Relaxed structures from a DFT study of these cases:
- bis(hexafluoroacetylacetonato)copper adsorbed on a full inhibitor layer of (dimethylamino)trimethylsilane (bound by SiMe3(NMe2) + H* → SiC3H9* + C2H7N; 2.8 per nm²) on amorphous SiO2 with 4.1 OH per nm²
- the reaction O-H* + Cu(hfac)2 → O-Cu(hfac)* + Hhfac (Cu(hfac)2 = bis(hexafluoroacetylacetonato)copper) at a full inhibitor layer of (dimethylamino)trimethylsilane (bound by SiMe3(NMe2) + H* → SiC3H9* + C2H7N; 2.8 per nm²) on amorphous SiO2 with 4.1 OH per nm²
- the reaction O-[C3H9Si]* + Cu(hfac)2 → O-Cu(hfac)* + [C3H9Si]hfac (Cu(hfac)2 = bis(hexafluoroacetylacetonato)copper) at a full inhibitor layer of (dimethylamino)trimethylsilane (bound by SiMe3(NMe2) + H* → SiC3H9* + C2H7N; 2.8 per nm²) on amorphous SiO2 with 4.1 OH per nm²
- bis(hexafluoroacetylacetonato)copper adsorbed on a full inhibitor layer of (dimethylamino)trimethylsilane (bound by SiMe3(NMe2) + H* → SiC3H9* + C2H7N; 2.8 per nm²), less one molecule per cell, on amorphous SiO2 with 4.1 OH per nm²
- the reaction O-H* + Cu(hfac)2 → O-Cu(hfac)* + Hhfac (Cu(hfac)2 = bis(hexafluoroacetylacetonato)copper) at a full inhibitor layer of (dimethylamino)trimethylsilane (bound by SiMe3(NMe2) + H* → SiC3H9* + C2H7N; 2.8 per nm²), less one molecule per cell, on amorphous SiO2 with 4.1 OH per nm²
- the reaction O-[C3H9Si]* + Cu(hfac)2 → O-Cu(hfac)* + [C3H9Si]hfac (Cu(hfac)2 = bis(hexafluoroacetylacetonato)copper) at a full inhibitor layer of (dimethylamino)trimethylsilane (bound by SiMe3(NMe2) + H* → SiC3H9* + C2H7N; 2.8 per nm²), less one molecule per cell, on amorphous SiO2 with 4.1 OH per nm²

They can include metastable forms and reference structures, such as a clean host or a free molecule. Learned potentials proposed many of the starting structures, and made any amorphous part.

A slab (C19CuF12H38O64Si32, net moment 1 μB), relaxed in r2SCAN+rVV10 with the first 34 atoms held:
166
Lattice="12.0481 0 0 -0.1842 12.0409 0 0 0 30" pbc="T T F"
H 6.495 8.504 6
H 1.397 2.37 6.221
H 5.891 4.253 6.189
H 11.44 11.547 6.236
O 0.269 11.591 6.618
O 0.771 2.226 6.933
O 8.161 3.645 7.092
H 10.633 4.226 7.212
Si 6.606 3.958 7.436
Si 6.571 8.685 7.449
Si 0.771 0.764 7.654
O 7.192 10.182 7.744
H 2.94 4.14 7.884
Si 9.444 3.98 8.027
O 5.941 2.668 8.148
O 7.549 7.546 8.092
O 5.076 8.57 8.086
O 2.237 0.405 8.21
O 6.488 5.182 8.481
O 9.145 0.083 8.704
O 11.695 0.874 8.784
O 9.067 5.368 8.81
O 3.884 10.753 8.875
O 9.703 2.679 8.951
Si 7.654 6.183 8.968
Si 7.948 10.878 9.001
Si 3.326 0.06 9.346
Si 10.2 1.178 9.301
Si 4.285 9.267 9.312
O 8.806 9.659 9.647
O 2.968 8.441 9.835
O 6.863 11.426 10.101
O 5.329 9.28 10.562
O 2.308 11.819 10.685
Si 3.013 4.304 9.33
O 3.027 5.899 9.467
O 4.47 1.163 9.661
Si 5.357 2.515 9.657
O 4.377 3.744 9.989
O 1.8 3.612 10.153
O 7.294 6.448 10.519
Si 2.855 7.025 10.581
O 6.541 2.629 10.765
O 10.346 1.1 10.906
Si 9.224 9.471 11.203
O 1.413 6.787 11.288
O 10.714 9.995 11.463
O 11.739 3.288 11.557
O 4.138 7.043 11.591
O 9.044 3.185 11.735
Si 1.307 3.332 11.673
O 9.017 7.955 11.699
Si 7.126 11.468 11.719
Si 10.456 2.378 11.91
Si 7.676 7.079 11.945
Si 4.975 8.41 11.922
Si 7.608 2.456 11.966
Si 2.003 0.299 12.133
O 7.911 0.873 12.075
O 8.217 10.361 12.082
O 1.964 1.933 12.209
O 0.326 11.817 12.38
O 6.416 7.967 12.528
O 1.722 4.587 12.648
Si 1.194 6.135 12.766
Si 11.384 10.621 12.796
O 5.937 11.201 12.79
O 3.996 9.265 12.879
O 7.994 5.965 13.061
O 2.773 11.649 13.251
O 10.696 1.871 13.414
O 7.097 2.868 13.447
O 11.746 6.121 13.394
O 0.174 9.376 13.403
O 1.955 7.232 13.711
O 10.257 11.291 13.768
Si 3.368 10.307 13.953
Si 1.144 8.503 14.368
Si 5.955 11.312 14.436
Si 10.227 0.723 14.454
H 4.283 3.529 14.565
Si 8.359 6.184 14.636
H 5.228 5.017 14.713
O 9.721 7.064 14.731
O 6.129 0.839 14.809
Si 7.291 1.951 14.788
H 6.649 7.59 14.844
O 8.709 1.164 14.861
Si 11.249 6.576 14.901
O 2.263 9.549 14.869
H 0.654 3.252 15.011
O 4.538 10.741 14.96
O 7.143 10.515 15.159
H 1.914 2.029 15.254
C 4.627 4.293 15.267
O 8.731 4.814 15.401
O 7.125 6.937 15.368
O 0.146 7.801 15.439
H 3.743 4.818 15.64
H 8.046 4.191 15.727
O 11.148 0.704 15.756
C 1.182 2.663 15.763
H 10.583 4.851 16.049
O 11.392 5.381 15.979
O 7.031 2.924 16.059
H 9.968 10.164 16.141
H 1.732 3.369 16.391
H 9.326 8.574 16.558
H 4.321 1.412 16.748
Si 5.579 3.556 16.686
Si 0.003 1.641 16.777
C 9.302 9.63 16.822
Si 7.582 10.322 16.776
F 2.885 7.314 16.917
H 9.999 2.96 17.087
H 6.282 8.229 17.179
H 1.364 11.82 17.221
H 8.563 0.582 17.357
H 6.566 5.686 17.448
H 6.811 0.455 17.542
C 4.593 2.185 17.47
H 5.324 9.677 17.526
C 6.32 9.233 17.601
C 10.839 2.685 17.733
C 7.57 11.961 17.668
C 0.955 0.452 17.847
F 1.795 8.994 17.76
H 9.698 9.744 17.834
H 3.669 2.614 17.869
C 6.094 4.828 17.929
H 11.281 3.61 18.103
F 9.235 6.382 18.108
C 2.382 7.83 18.05
H 5.125 1.714 18.298
H 11.747 8.064 18.359
H 1.653 0.97 18.51
H 5.22 5.189 18.477
H 0.106 11.879 18.46
H 10.428 2.151 18.592
H 6.793 4.412 18.658
C 1.414 6.829 18.699
H 6.555 9.136 18.665
H 7.69 11.766 18.738
C 0.065 7.143 18.787
F 3.403 8.076 18.879
O 1.999 5.784 19.102
C 9.722 6.606 19.342
C 11.221 6.251 19.377
F 9.522 7.9 19.633
O 11.48 5.144 19.918
Cu 1.158 4.339 20.004
F 9.025 5.873 20.202
O 2.913 3.673 20.38
F 5.447 3.114 20.554
F 10.975 0.484 20.693
O 0.3 2.76 20.653
C 3.162 2.559 20.909
F 5.002 1.049 21.033
C 0.894 1.743 21.097
C 2.262 1.556 21.258
C 4.644 2.323 21.255
C 11.987 0.625 21.552
H 2.632 0.628 21.665
F 0.379 11.486 21.659
F 4.836 2.578 22.561
F 11.473 0.932 22.753

A slab (C19CuF12H38O64Si32, net moment 1 μB), relaxed in r2SCAN+rVV10 with the first 34 atoms held:
166
Lattice="12.0481 0 0 -0.1842 12.0409 0 0 0 30" pbc="T T F"
H 6.495 8.504 6
H 1.397 2.37 6.221
H 5.891 4.253 6.189
H 11.44 11.547 6.236
O 0.269 11.591 6.618
O 0.771 2.226 6.933
O 8.161 3.645 7.092
H 10.633 4.226 7.212
Si 6.606 3.958 7.436
Si 6.571 8.685 7.449
Si 0.771 0.764 7.654
O 7.192 10.182 7.744
H 2.94 4.14 7.884
Si 9.444 3.98 8.027
O 5.941 2.668 8.148
O 7.549 7.546 8.092
O 5.076 8.57 8.086
O 2.237 0.405 8.21
O 6.488 5.182 8.481
O 9.145 0.083 8.704
O 11.695 0.874 8.784
O 9.067 5.368 8.81
O 3.884 10.753 8.875
O 9.703 2.679 8.951
Si 7.654 6.183 8.968
Si 7.948 10.878 9.001
Si 3.326 0.06 9.346
Si 10.2 1.178 9.301
Si 4.285 9.267 9.312
O 8.806 9.659 9.647
O 2.968 8.441 9.835
O 6.863 11.426 10.101
O 5.329 9.28 10.562
O 2.308 11.819 10.685
Si 3.015 4.302 9.326
O 3.048 5.899 9.444
O 4.472 1.16 9.661
Si 5.357 2.515 9.658
O 4.373 3.739 9.993
O 1.796 3.619 10.147
O 7.289 6.453 10.516
Si 2.866 7.017 10.564
O 6.541 2.64 10.762
O 10.337 1.099 10.908
O 1.418 6.767 11.248
Si 9.212 9.478 11.212
O 11.733 3.279 11.548
O 10.693 10.012 11.506
O 4.143 7.034 11.58
Si 1.301 3.324 11.665
O 9.009 7.959 11.703
Si 7.111 11.473 11.722
O 9.038 3.186 11.754
Si 10.449 2.376 11.914
Si 7.669 7.08 11.944
Si 4.971 8.405 11.919
Si 7.597 2.46 11.971
Si 1.997 0.292 12.131
O 7.898 0.878 12.068
O 8.203 10.367 12.093
O 1.962 1.926 12.198
O 0.318 11.816 12.38
O 6.41 7.968 12.53
O 1.71 4.579 12.644
Si 1.185 6.128 12.725
Si 11.382 10.629 12.834
O 5.917 11.214 12.79
O 3.986 9.252 12.878
O 7.98 5.956 13.052
O 11.722 6.146 13.307
O 2.749 11.622 13.254
O 10.698 1.877 13.419
O 7.063 2.867 13.446
O 0.167 9.374 13.431
O 1.95 7.215 13.678
O 10.313 11.314 13.862
Si 3.352 10.283 13.957
Si 1.138 8.466 14.364
Si 5.927 11.317 14.439
Si 10.213 0.766 14.49
Si 8.346 6.169 14.626
H 4.362 3.473 14.729
O 9.713 7.043 14.714
O 6.084 0.844 14.823
O 8.663 1.133 14.809
Si 7.261 1.941 14.783
Si 11.237 6.529 14.835
H 5.212 5.019 14.871
H 6.652 7.592 14.863
O 2.262 9.503 14.88
H 2.021 1.446 14.99
O 4.516 10.73 14.961
H 1.111 2.96 15.161
O 7.115 10.517 15.156
C 4.659 4.259 15.43
O 8.723 4.793 15.377
O 7.121 6.922 15.372
O 0.147 7.726 15.419
C 1.558 2.126 15.709
H 8.058 4.152 15.711
H 3.744 4.722 15.803
O 11.365 5.248 15.816
O 11.016 0.902 15.859
H 10.523 4.761 15.855
O 7.073 2.901 16.072
H 9.894 10.042 16.086
H 2.358 2.537 16.327
H 9.235 8.494 16.608
H 1.071 11.029 16.685
Si 0.29 1.284 16.772
Si 5.692 3.562 16.811
F 2.939 7.14 16.755
C 9.24 9.563 16.818
Si 7.538 10.305 16.777
H 4.494 1.393 17.104
H 6.159 8.259 17.16
H 8.602 0.538 17.337
F 1.876 5.33 17.297
H 6.791 5.684 17.48
H 5.25 9.737 17.515
C 0.729 11.709 17.469
H 6.849 0.462 17.566
C 6.23 9.259 17.59
C 4.788 2.229 17.743
H 11.486 3.391 17.721
C 7.595 11.943 17.667
C 2.376 6.477 17.773
H 9.665 9.726 17.811
C 6.364 4.821 17.993
H -0.091 11.222 18.009
C 11.771 2.419 18.132
H 11.8 5.942 18.084
H 3.882 2.656 18.186
F 9.375 6.308 18.19
H 1.567 11.871 18.153
C 1.317 7.343 18.466
H 5.397 1.844 18.563
H 7.142 4.37 18.615
F 3.346 6.167 18.647
C 0.014 6.874 18.56
H 10.91 2.008 18.665
H 5.579 5.185 18.657
H 6.46 9.145 18.653
H 7.735 11.739 18.734
H 0.521 2.594 18.859
O 1.792 8.423 18.912
C 11.083 7.623 19.204
C 9.68 6.996 19.302
F 8.736 7.909 19.504
O 11.205 8.746 19.762
Cu 0.799 9.719 19.883
F 4.845 11.701 19.962
F 9.651 6.133 20.333
O 2.48 10.544 20.285
O 11.843 11.113 20.721
C 2.619 11.693 20.777
C 4.274 0.046 20.992
F 10.332 1.082 20.998
C 0.463 0.159 21.13
C 1.803 0.54 21.169
F 4.428 1.369 21.152
H 2.071 1.511 21.554
C 11.456 1.112 21.715
F 11.89 2.379 21.764
F 4.552 11.482 22.096
F 11.16 0.729 22.967

A slab (C9H36O60Si32), relaxed in r2SCAN+rVV10 with the first 34 atoms held:
137
Lattice="12.0481 0 0 -0.1842 12.0409 0 0 0 27.5" pbc="T T F"
H 6.495 8.504 6
H 1.397 2.37 6.221
H 5.891 4.253 6.189
H 11.44 11.547 6.235
O 0.269 11.591 6.618
O 0.771 2.226 6.933
O 8.161 3.645 7.092
H 10.633 4.226 7.212
Si 6.606 3.958 7.436
Si 6.571 8.685 7.449
Si 0.771 0.764 7.654
O 7.192 10.182 7.743
H 2.94 4.14 7.884
Si 9.444 3.98 8.027
O 5.941 2.668 8.148
O 7.549 7.546 8.092
O 5.076 8.57 8.086
O 2.237 0.405 8.21
O 6.488 5.182 8.481
O 9.145 0.083 8.704
O 11.695 0.874 8.784
O 9.067 5.368 8.81
O 3.884 10.753 8.875
O 9.703 2.679 8.951
Si 7.654 6.183 8.968
Si 7.948 10.878 9
Si 3.326 0.06 9.347
Si 10.2 1.178 9.301
Si 4.285 9.267 9.312
O 8.806 9.659 9.647
O 2.968 8.441 9.835
O 6.863 11.426 10.101
O 5.329 9.28 10.562
O 2.308 11.819 10.685
Si 3.013 4.302 9.327
O 3.04 5.898 9.452
O 4.472 1.161 9.661
Si 5.356 2.515 9.656
O 4.373 3.74 9.991
O 1.796 3.616 10.149
O 7.289 6.453 10.516
Si 2.86 7.019 10.569
O 6.542 2.639 10.758
O 10.337 1.099 10.907
Si 9.213 9.479 11.211
O 1.414 6.775 11.26
O 10.693 10.013 11.501
O 11.738 3.276 11.556
O 4.139 7.038 11.584
O 9.042 3.186 11.745
Si 1.306 3.326 11.669
O 9.007 7.962 11.703
Si 7.115 11.476 11.719
Si 10.451 2.374 11.916
Si 7.671 7.079 11.943
Si 4.971 8.406 11.919
Si 7.601 2.463 11.965
Si 1.994 0.294 12.13
O 7.899 0.88 12.071
O 8.204 10.369 12.091
O 1.97 1.929 12.201
O 0.31 11.832 12.373
O 6.41 7.963 12.531
O 1.717 4.583 12.642
Si 1.185 6.13 12.737
Si 11.38 10.639 12.827
O 5.917 11.215 12.782
O 3.991 9.258 12.877
O 7.985 5.952 13.047
O 11.727 6.135 13.334
O 2.741 11.624 13.256
O 10.691 1.877 13.423
O 7.07 2.877 13.44
O 0.183 9.395 13.417
O 1.946 7.223 13.685
O 10.299 11.316 13.847
Si 3.353 10.287 13.955
Si 1.134 8.482 14.363
Si 5.929 11.324 14.427
Si 10.21 0.762 14.493
Si 8.352 6.161 14.621
H 4.247 3.521 14.666
O 9.713 7.038 14.718
O 6.086 0.852 14.804
O 8.665 1.151 14.827
Si 7.259 1.952 14.776
H 5.202 5.004 14.778
H 6.634 7.554 14.823
H 1.885 1.807 14.936
Si 11.243 6.541 14.86
O 2.27 9.505 14.883
O 4.52 10.74 14.956
O 7.122 10.533 15.147
H 0.806 3.193 15.18
C 4.611 4.288 15.354
O 8.724 4.792 15.387
O 7.116 6.913 15.357
O 0.134 7.761 15.416
C 1.371 2.409 15.689
H 8.046 4.163 15.712
H 3.737 4.818 15.743
O 11.025 0.86 15.856
H 10.568 4.78 15.927
O 11.389 5.295 15.877
O 7.028 2.917 16.058
H 2.136 2.901 16.291
H 9.961 10.2 16.344
H 9.26 8.584 16.383
H 1.337 11.289 16.554
Si 5.611 3.556 16.74
Si 0.264 1.373 16.763
C 9.222 9.569 16.844
Si 7.531 10.316 16.767
H 4.403 1.391 16.932
H 6.166 8.261 17.11
H 8.564 0.552 17.349
C 0.962 11.897 17.38
H 6.807 0.468 17.529
H 6.73 5.644 17.467
H 5.243 9.723 17.491
C 4.677 2.202 17.61
C 6.226 9.251 17.562
C 7.553 11.954 17.661
H 11.126 3.269 17.832
H 9.526 9.468 17.89
H 2.002 0.127 18.003
H 3.755 2.615 18.029
C 6.194 4.829 17.956
H 0.298 11.269 17.979
C 11.618 2.358 18.181
H 5.251 1.784 18.44
H 5.341 5.266 18.482
H 6.456 9.118 18.623
H 10.888 1.77 18.742
H 6.851 4.379 18.704
H 7.665 11.76 18.732
H 0.359 2.659 18.874

A slab (C9H36O60Si32), relaxed in r2SCAN+rVV10 with the first 34 atoms held:
137
Lattice="12.0481 0 0 -0.1842 12.0409 0 0 0 27.5" pbc="T T F"
H 6.495 8.504 6
H 1.397 2.37 6.221
H 5.891 4.253 6.189
H 11.44 11.547 6.235
O 0.269 11.591 6.618
O 0.771 2.226 6.933
O 8.161 3.645 7.092
H 10.633 4.226 7.212
Si 6.606 3.958 7.436
Si 6.571 8.685 7.449
Si 0.771 0.764 7.654
O 7.192 10.182 7.743
H 2.94 4.14 7.884
Si 9.444 3.98 8.027
O 5.941 2.668 8.148
O 7.549 7.546 8.092
O 5.076 8.57 8.086
O 2.237 0.405 8.21
O 6.488 5.182 8.481
O 9.145 0.083 8.704
O 11.695 0.874 8.784
O 9.067 5.368 8.81
O 3.884 10.753 8.875
O 9.703 2.679 8.951
Si 7.654 6.183 8.968
Si 7.948 10.878 9
Si 3.326 0.06 9.347
Si 10.2 1.178 9.301
Si 4.285 9.267 9.312
O 8.806 9.659 9.647
O 2.968 8.441 9.835
O 6.863 11.426 10.101
O 5.329 9.28 10.562
O 2.308 11.819 10.685
Si 3.013 4.302 9.327
O 3.04 5.898 9.452
O 4.472 1.161 9.661
Si 5.356 2.515 9.656
O 4.373 3.74 9.991
O 1.795 3.616 10.149
O 7.289 6.453 10.516
Si 2.86 7.019 10.569
O 6.542 2.639 10.758
O 10.337 1.1 10.907
Si 9.212 9.479 11.212
O 1.414 6.775 11.259
O 10.693 10.014 11.502
O 11.738 3.275 11.555
O 4.139 7.038 11.584
O 9.041 3.187 11.745
Si 1.306 3.326 11.669
O 9.007 7.962 11.703
Si 7.114 11.476 11.719
Si 10.451 2.374 11.916
Si 7.671 7.079 11.943
Si 4.971 8.406 11.919
Si 7.6 2.464 11.965
Si 1.994 0.294 12.13
O 7.898 0.88 12.071
O 8.204 10.369 12.091
O 1.97 1.929 12.201
O 0.31 11.832 12.373
O 6.41 7.963 12.531
O 1.717 4.583 12.642
Si 1.184 6.13 12.737
Si 11.379 10.64 12.828
O 5.916 11.215 12.782
O 3.991 9.258 12.877
O 7.986 5.952 13.046
O 11.727 6.134 13.334
O 2.741 11.623 13.256
O 10.69 1.878 13.424
O 7.069 2.877 13.44
O 0.183 9.395 13.418
O 1.946 7.223 13.685
O 10.299 11.317 13.848
Si 3.353 10.287 13.955
Si 1.134 8.482 14.363
Si 5.928 11.325 14.427
Si 10.209 0.763 14.493
Si 8.352 6.159 14.621
H 4.246 3.524 14.675
O 9.713 7.036 14.718
O 6.084 0.852 14.805
O 8.663 1.151 14.826
Si 7.258 1.952 14.776
H 5.196 5.011 14.79
H 6.634 7.552 14.823
H 1.885 1.8 14.934
Si 11.244 6.54 14.86
O 2.27 9.505 14.882
O 4.52 10.739 14.956
O 7.122 10.534 15.147
H 0.813 3.19 15.183
C 4.609 4.29 15.365
O 8.725 4.79 15.386
O 7.116 6.91 15.356
O 0.134 7.76 15.415
C 1.374 2.402 15.69
H 8.047 4.161 15.712
H 3.735 4.816 15.758
O 11.022 0.864 15.857
H 10.569 4.778 15.926
O 11.39 5.293 15.875
O 7.028 2.917 16.058
H 2.144 2.89 16.291
H 9.274 8.604 16.353
H 9.967 10.224 16.362
H 1.324 11.279 16.55
Si 5.614 3.556 16.746
Si 0.264 1.37 16.764
C 9.227 9.577 16.839
Si 7.533 10.317 16.765
H 4.41 1.389 16.941
H 6.18 8.254 17.112
H 8.556 0.556 17.349
C 0.955 11.889 17.378
H 6.8 0.463 17.532
H 6.738 5.641 17.471
H 5.247 9.711 17.484
C 4.681 2.202 17.618
C 6.233 9.246 17.56
C 7.548 11.954 17.661
H 11.145 3.276 17.835
H 9.523 9.45 17.884
H 2 0.114 17.998
H 3.758 2.614 18.035
C 6.204 4.826 17.962
H 0.29 11.265 17.98
C 11.625 2.359 18.182
H 5.255 1.787 18.449
H 5.355 5.263 18.492
H 6.46 9.119 18.622
H 10.887 1.778 18.741
H 6.865 4.375 18.705
H 7.664 11.759 18.732
H 0.368 2.649 18.878

A slab (C19CuF12H38O64Si32, net moment 1 μB), relaxed in r2SCAN+rVV10 with the first 34 atoms held:
166
Lattice="12.0481 0 0 -0.1842 12.0409 0 0 0 30" pbc="T T F"
H 6.495 8.504 6
H 1.397 2.37 6.221
H 5.891 4.253 6.189
H 11.44 11.547 6.236
O 0.269 11.591 6.618
O 0.771 2.226 6.933
O 8.161 3.645 7.092
H 10.633 4.226 7.212
Si 6.606 3.958 7.436
Si 6.571 8.685 7.449
Si 0.771 0.764 7.654
O 7.192 10.182 7.744
H 2.94 4.14 7.884
Si 9.444 3.98 8.027
O 5.941 2.668 8.148
O 7.549 7.546 8.092
O 5.076 8.57 8.086
O 2.237 0.405 8.21
O 6.488 5.182 8.481
O 9.145 0.083 8.704
O 11.695 0.874 8.784
O 9.067 5.368 8.81
O 3.884 10.753 8.875
O 9.703 2.679 8.951
Si 7.654 6.183 8.968
Si 7.948 10.878 9.001
Si 3.326 0.06 9.346
Si 10.2 1.178 9.301
Si 4.285 9.267 9.312
O 8.806 9.659 9.647
O 2.968 8.441 9.835
O 6.863 11.426 10.101
O 5.329 9.28 10.562
O 2.308 11.819 10.685
Si 3.021 4.307 9.327
O 3.066 5.903 9.438
O 4.471 1.159 9.661
Si 5.355 2.513 9.653
O 4.377 3.738 9.993
O 1.804 3.636 10.16
O 7.305 6.441 10.526
Si 2.869 7.016 10.56
O 6.546 2.631 10.748
O 10.32 1.089 10.909
O 1.415 6.772 11.226
Si 9.216 9.471 11.209
O 11.735 3.254 11.526
O 10.697 10.017 11.477
O 4.143 7.032 11.581
O 9.039 3.18 11.736
Si 1.297 3.334 11.672
O 9.007 7.958 11.716
Si 7.116 11.463 11.718
Si 10.448 2.368 11.91
Si 4.968 8.406 11.916
Si 7.599 2.46 11.955
Si 7.669 7.072 11.96
Si 1.996 0.308 12.129
O 7.878 0.874 12.09
O 8.216 10.369 12.089
O 1.985 1.947 12.212
O 0.295 11.88 12.343
O 6.411 7.979 12.523
O 1.648 4.599 12.655
Si 1.125 6.153 12.701
Si 11.379 10.673 12.789
O 5.919 11.166 12.773
O 3.971 9.253 12.862
O 7.944 5.971 13.104
O 11.637 6.239 13.207
O 2.725 11.62 13.264
O 10.69 1.894 13.426
O 7.066 2.891 13.423
O 0.221 9.459 13.373
O 1.891 7.221 13.675
O 10.28 11.338 13.802
Si 3.343 10.274 13.95
H 4.147 3.004 14.348
Si 1.104 8.502 14.34
H 4.878 4.609 14.439
Si 5.933 11.293 14.414
Si 10.197 0.771 14.479
Si 8.262 6.239 14.69
O 6.085 0.827 14.75
O 8.66 1.193 14.836
Si 7.233 1.954 14.75
Si 11.215 6.547 14.779
O 9.674 7.018 14.771
H 6.684 7.815 14.776
O 2.269 9.486 14.879
O 4.525 10.71 14.947
C 4.34 3.849 15.013
O 7.139 10.536 15.154
H 3.373 4.275 15.294
O 7.063 7.128 15.335
O 0.036 7.832 15.35
H 1.948 2.135 15.553
O 8.465 4.918 15.588
O 11.545 5.254 15.65
H 0.566 3.217 15.695
H 7.76 4.253 15.722
O 11.015 0.808 15.843
H 9.987 10.053 15.928
O 6.866 2.907 16.015
C 1.189 2.507 16.246
H 1.531 11.334 16.309
Si 5.312 3.358 16.52
H 9.354 8.581 16.646
C 9.372 9.666 16.742
Si 7.671 10.403 16.747
H 4.352 1.085 16.813
Si 0.156 1.119 16.94
H 1.719 3.054 17.034
F 3.866 7.632 16.954
H 5.965 5.686 17.134
C 0.981 11.625 17.205
H 8.716 0.664 17.291
O 1.609 6.362 17.334
H 6.371 8.355 17.273
Cu 0.018 5.292 17.356
H 6.965 0.573 17.492
C 4.552 1.942 17.459
H 0.354 10.778 17.494
C 7.898 0.019 17.607
H 9.033 4.64 17.63
C 5.5 4.834 17.636
C 6.457 9.359 17.686
H 5.467 9.821 17.683
H 9.871 9.921 17.681
H 3.605 2.253 17.907
H 4.495 5.137 17.94
O 10.058 6.175 17.94
H 1.717 11.781 17.999
O 8.687 3.929 18.229
C 3.321 7.723 18.161
H 5.202 1.616 18.273
F 2.726 8.921 18.272
H 10.705 2.457 18.386
C 2.264 6.623 18.369
C 11.366 1.601 18.526
H 6.05 4.608 18.549
H 6.778 9.273 18.729
H 7.837 11.865 18.678
H 10.755 0.777 18.901
F 11.449 8.11 19.032
O 0.198 4.752 19.133
C 9.836 6.375 19.142
F 4.29 7.657 19.086
H 0.043 1.861 19.301
C 8.624 4.331 19.467
C 2.112 6.072 19.648
F 6.959 2.693 19.834
C 10.485 7.61 19.8
C 1.102 5.164 19.919
C 9.077 5.514 19.974
F 9.564 8.562 20.015
C 8.04 3.26 20.379
H 2.792 6.363 20.432
F 8.948 2.3 20.59
H 8.952 5.728 21.024
F 11.025 7.289 20.992
F 1.484 3.257 21.234
C 1.021 4.516 21.306
F 7.691 3.772 21.565
F 11.804 4.465 21.734
F 1.746 5.171 22.22

A slab (C14CuF6H36O62Si32, net moment 1 μB), relaxed in r2SCAN+rVV10 with the first 34 atoms held:
151
Lattice="12.0481 0 0 -0.1842 12.0409 0 0 0 30" pbc="T T F"
H 6.495 8.504 6
H 1.397 2.37 6.221
H 5.891 4.253 6.189
H 11.44 11.547 6.236
O 0.269 11.591 6.618
O 0.771 2.226 6.933
O 8.161 3.645 7.092
H 10.633 4.226 7.212
Si 6.606 3.958 7.436
Si 6.571 8.685 7.449
Si 0.771 0.764 7.654
O 7.192 10.182 7.744
H 2.94 4.14 7.884
Si 9.444 3.98 8.027
O 5.941 2.668 8.148
O 7.549 7.546 8.092
O 5.076 8.57 8.086
O 2.237 0.405 8.21
O 6.488 5.182 8.481
O 9.145 0.083 8.704
O 11.695 0.874 8.784
O 9.067 5.368 8.81
O 3.884 10.753 8.875
O 9.703 2.679 8.951
Si 7.654 6.183 8.968
Si 7.948 10.878 9.001
Si 3.326 0.06 9.346
Si 10.2 1.178 9.301
Si 4.285 9.267 9.312
O 8.806 9.659 9.647
O 2.968 8.441 9.835
O 6.863 11.426 10.101
O 5.329 9.28 10.562
O 2.308 11.819 10.685
Si 3.01 4.306 9.329
O 3.031 5.9 9.461
O 4.471 1.161 9.661
Si 5.355 2.516 9.657
O 4.371 3.74 9.99
O 1.791 3.625 10.154
O 7.303 6.461 10.518
Si 2.86 7.024 10.579
O 6.537 2.635 10.766
O 10.33 1.096 10.907
Si 9.221 9.479 11.205
O 1.42 6.791 11.284
O 10.702 10.032 11.451
O 11.738 3.263 11.567
O 4.144 7.037 11.586
Si 1.306 3.333 11.675
O 9.022 7.966 11.714
Si 7.117 11.464 11.717
O 9.037 3.176 11.752
Si 10.448 2.365 11.922
Si 4.979 8.405 11.921
Si 7.596 2.455 11.974
Si 7.687 7.076 11.952
Si 2.002 0.312 12.127
O 7.887 0.87 12.084
O 8.216 10.368 12.088
O 1.995 1.947 12.207
O 0.303 11.884 12.35
O 6.417 7.955 12.534
O 1.702 4.59 12.654
Si 1.167 6.137 12.753
Si 11.399 10.656 12.769
O 5.916 11.173 12.768
O 3.982 9.251 12.873
O 8.011 5.94 13.04
O 11.701 6.147 13.328
O 0.263 9.428 13.293
O 2.744 11.634 13.252
O 10.683 1.858 13.428
O 7.072 2.858 13.454
O 1.92 7.213 13.733
O 10.299 11.285 13.802
Si 3.348 10.29 13.947
Si 1.118 8.524 14.331
Si 5.936 11.282 14.411
Si 10.213 0.718 14.473
H 4.188 3.445 14.572
Si 8.368 6.035 14.632
H 5.199 4.889 14.711
O 6.104 0.808 14.774
Si 7.268 1.918 14.779
O 9.712 6.923 14.803
O 8.679 1.122 14.85
Si 11.276 6.549 14.88
H 6.615 7.381 14.859
O 2.259 9.526 14.877
H 0.71 3.139 15.003
O 4.521 10.721 14.951
O 7.124 10.484 15.132
H 1.858 1.819 15.28
C 4.569 4.195 15.271
O 8.729 4.63 15.311
O 0.03 7.908 15.347
O 7.109 6.742 15.385
H 3.708 4.762 15.641
H 8.04 4.086 15.732
O 11.08 0.743 15.815
C 1.203 2.544 15.775
O 11.671 5.383 15.897
O 6.976 2.841 16.082
H 9.335 8.644 16.233
H 1.868 3.204 16.343
H 9.981 10.272 16.439
H 4.392 1.212 16.702
Si 5.507 3.423 16.683
Si 7.531 10.254 16.747
Si 12.007 1.645 16.84
C 9.243 9.56 16.816
H 10.372 3.499 17.087
H 6.273 8.131 17.107
Cu 0.76 5.211 17.246
H 8.44 0.528 17.333
C 4.536 2.019 17.424
H 5.254 9.556 17.385
H 1.278 11.822 17.432
H 6.567 5.486 17.534
C 6.255 9.139 17.522
H 6.701 0.333 17.58
H 3.549 2.372 17.73
O 1.48 6.924 17.663
C 7.484 11.876 17.668
C 10.854 2.786 17.761
F 2.683 9.272 17.763
H 9.506 9.329 17.853
C 0.81 0.46 17.988
C 5.974 4.679 17.969
H 10.068 2.192 18.238
H 5.02 1.608 18.313
H 5.079 5.131 18.406
H -0.101 11.892 18.532
H 11.356 3.336 18.562
H 6.438 9.062 18.598
H 1.423 0.988 18.723
O 1.616 4.337 18.655
C 2.13 7.171 18.709
H 7.651 11.675 18.731
H 6.544 4.221 18.78
C 2.421 8.671 18.915
F 1.337 9.248 19.461
C 2.238 4.922 19.59
C 2.537 6.272 19.696
F 3.453 8.866 19.747
F 3.648 3.146 20.247
H 3.087 6.632 20.55
C 2.69 3.964 20.702
F 1.66 3.214 21.106
F 3.175 4.616 21.765
